crystal & space group & case & method & remark & result \\
\hline
Zr$_{2}$ZnAl intermetallic & Amm2 & - & MACE-MPA-0 (machine-learned potential) & - & enthalpy of formation -0.36 eV atom⁻¹ \\
TaZn$_{2}$ intermetallic & P6$_{3}$/mmc & In replacing Zn (6-fold site), 1 of 24 replaced & DFT-PBEsol & - & density of states within about 0.4 eV of the Fermi energy 0.516 states/eV per atom \\
Fe$_{7}$Ni$_{3}$ intermetallic & - & (100) surface slab, film thickness ~13 Å, {110}-oriented with respect to the parent cubic axes & PBEsol+DMFT & - & largest long-lived d-shell local moment in the paramagnetic state 2.606 μ_B; largest instantaneous d-shell magnetic moment 2.807 μ_B \\
GaAl$_{3}$PSb$_{3}$ & Amm2 & - & DFT-HSE06 & - & calculated largest energy gap near the Fermi level 0.851 eV; calculated energy gap between occupied and unoccupied states 0.851 eV \\
Mg$_{2}$Cd$_{2}$S$_{3}$Se & Pmmm & - & DFT-PBEsol & - & polycrystalline P-wave velocity 5.310 km/s; aggregate shear-wave velocity V$_{S}$ 2.962 km/s; Debye temperature derived from elastic moduli 365.1 K \\
TeSe$_{2}$ & C2/m & free-standing 2D crystal, layer count 4 & r2SCAN+D3(BJ) & - & hole conductivity effective mass (directional harmonic mean) 0.217 m_e \\
Pd$_{20}$ZnCd$_{3}$ intermetallic & I4/mmm & - & DFT-r2SCAN & - & atomic volume 15.4 A^3/atom \\
CdAt2 & C2/m & Zn substituting for Cd, 1 in 12 & DD-PBE0 & - & calculated largest energy gap near the Fermi level 2.109 eV; calculated energy gap between occupied and unoccupied states 2.109 eV \\
Pd$_{2}$Au$_{2}$Bi intermetallic & P4/mbm & (100) surface plane, slab thickness = 7.2 Å & DFT-HSE06 & doubtful: it includes the strain energy of another functional's geometry & specific surface energy 0.78 J m⁻² \\
In$_{4}$S$_{5}$Br & - & free-standing 2D crystal, dopants on mutually distant sites & DFT-PBEsol & - & length of lattice vector a 7.938 Å; unit-cell edge length b 13.08 Å; height difference Δz between the highest and lowest atoms 7.633 Å; minimum Br–Br separation 5.865 Å \\
Ir3Se2Te4 & C2/m & (100) surface, 9.7 Å film & BLYP & doubtful: it includes the strain energy of another functional's geometry & specific surface energy 0.52 J m⁻² \\
ScMo$_{2}$Fe$_{9}$ intermetallic & R$\bar{3}$m & neutral Mo vacancy defect, 36-site supercell & DFT-PBEsol & - & density of states within about 0.4 eV of the Fermi energy 1.196 states/eV per atom; spin polarization ratio near the Fermi energy -0.53 %; total magnetic moment per cell 34.17 μ_B; largest local spin magnetic moment μ$_{spin}$ 1.827 μ_B \\
SnPbTi2O6 & I4mm & - & mBJ & - & hole conductivity effective mass (directional harmonic mean) 0.885 m_e; median of the optical transition energies 6.913 eV \\
TiRhCu intermetallic & I4mm & (110) surface plane, slab thickness = 8.9 Å & PET-OMat-S (machine-learned potential) & - & specific surface energy 1.69 J m⁻² \\
Sr$_{2}$ZnNBi & P2$_{1}$/m & Se replacing Bi, 1 of 6 replaced & DFT-r2SCAN & doubtful & total magnetic moment per cell 0.000 μ_B; largest local spin magnetic moment μ$_{spin}$ 0.002 μ_B \\
AgGa$_{2}$S$_{3}$I & P1 & - & HISS & - & calculated largest energy gap near the Fermi level 2.582 eV; calculated energy gap between occupied and unoccupied states 2.582 eV \\